At the DFT-r2SCAN level, an O atom (bonded to 1 In, 1 Ga and 1 Zn at 1.83 to 2.18 Å) in a-InGaZnO$_{4}$ (cooling rate 270 K/ps) (defect-free, quenched sample 7) (remark: such values missed their lab check; a learned potential made the glass) shows an electric quadrupole coupling constant C_Q of the O-17 nucleus of -3.67 MHz and an electric-field-gradient (EFG) asymmetry η of 0.85.